DFT results

Compound	Symmetry	Case	Method	Remark	Result
antiperovskite SnSr<sub>3</sub>O	Pm-3m	-	WC	-	B<sub>0</sub> 51 GPa
CuAu-ordered AlGaAs<sub>2</sub>	P-4m2	-	RPBE	-	mean atomic volume 24.4 Å^3/atom
Ti<sub>2</sub>HfBa<sub>3</sub>O<sub>9</sub>	Amm2	-	MACE-MPA-0 (machine-learned potential)	-	mean atomic volume 13.9 Å^3/atom
LaVTaO6	P312	-	PET-OMat-S (machine-learned potential)	without LO-TO splitting	maximum zone-center phonon frequency (no LO-TO splitting) 717 1/cm
YCo3AlSi	P-6m2	-	GGA-PBE	-	mean atomic volume 14.2 Å^3/atom
rock-salt NaBr	Fm-3m	+2% uniaxial strain along [001]	SevenNet-0 (machine-learned potential)	-	strain-induced change in total energy 0.983 meV atom⁻¹; tension-positive uniaxial stress 0.552 GPa
WSSe	R3m	-	r2SCAN+rVV10	-	mean atomic volume 19.3 Å^3/atom
NiPtCoW	Pmmm	-	GGA-PBE	-	D(E) averaged from about 0.2 eV below to about 0.2 eV above E<sub>F</sub> 1.311 states/eV per atom; Fermi velocity averaged over the Fermi surface 2.250 10⁵ m/s
tetragonal RbZn2AsS	No. 119	-	r2SCAN0	-	calculated VBM–CBM gap 1.76 eV
Ni<sub>5</sub>PtFeMn	Pmm2	-	GGA-PBE	-	magnetic moment 1.21 μB/atom
CoFeCr<sub>2</sub>O<sub>6</sub>	R3	-	GGA-PBEsol	-	largest atomic spin magnetic moment 3.410 Bohr magnetons
In<sub>2</sub>KCP	P4mm	-	r²SCAN	-	formation enthalpy 0.34 eV/atom
WSnO<sub>5</sub>	I4mm	-	TPSS	doubtful: it includes the strain energy of another functional's geometry	formation enthalpy -1.71 eV/atom
Re<sub>3</sub>MoS<sub>4</sub>Te<sub>4</sub>	R3m	-	GGA-PBE	-	formation enthalpy -0.43 eV/atom
MgHgS10	C2/m	-	PBE+D3(BJ)	-	lattice parameter a 8.917 Å; cell parameter along the b axis 7.984 Å; unit-cell parameter c 7.795 Å; theoretical density 3.436 g/cm^3; average nearest-neighbor distance ⟨d<sub>NN</sub>⟩ 2.155 Å; angle β between the conventional lattice vectors a and c 108.2 °
ScGeSbTe<sub>4</sub>	Cccm	-	MS2	-	configurational energy (I-4m2 ordering taken as zero) 21.48 meV atom⁻¹